Calculated properties

- CoSi in #198, off-stoichiometric, +0.2 at.% Co: PBEsol + transition-state theory with r2SCAN vibrations (remark: the same calculation in r2SCAN missed its lab check on diffusion in compounds; the vibrations' electronic state is unsure; a lower path may exist) log10 D_Si (cm²/s) at 100 °C, net transport, not tracer -32.6, log10 D_Si (cm²/s) at 300 °C, net transport, not tracer -21.9, log10 D_Si (cm²/s) at 400 °C, net transport, not tracer -19.0
- the gas-phase dissociative electron attachment e⁻ + ZnCl(hmds) → Zn(hmds) + Cl⁻, hmds: bis(trimethylsilyl)amido: ωB97M-V//ωB97X-D3(BJ) (remark: not checked against measurements) thermodynamic threshold energy at 0 K 1.06 eV
- gas-phase reaction ZnMe(nBu) → ZnHMe + C4H8, C4H8: 1-butene: PBE0-D3(BJ) transition-state imaginary wavenumber (magnitude) 735 cm^-1, length of the C-H bond being cleaved at the first-order saddle point 1.674 Å, length of the Zn-C bond being cleaved at the first-order saddle point 2.093 Å, TS Zn-H bond distance (bond being made) 1.667 Å
- Cr diffusion along the Σ7 (321)[-111] symmetric tilt grain boundary in fcc Au: RPBE (remark: the same calculation in r2SCAN missed its lab check; may depend on the cell's width) Q along [1-45] (formation + migration) 0.80 eV, activation energy difference relative to bulk diffusion, along the easiest direction -0.37 eV, Q_gb − Q_v + E_seg (minimum over directions, E_seg < 0 for segregation) -0.38 eV